Within r2SCAN+rVV10 on rescaled rev-vdW-DF2 geometries, subsurface interstitial O beneath the ferromagnetic Co(0001) surface (the most weakly bound atom of an adsorbed layer of 4.2 O atoms/nm² (2 per cell), with the others left on the surface, most stable site up to 2.15 Å deep) (remark: the same calculation in rev-vdW-DF2 missed its lab check on pure metals) is found to have an energy relative to the O adatom of 2.60 eV.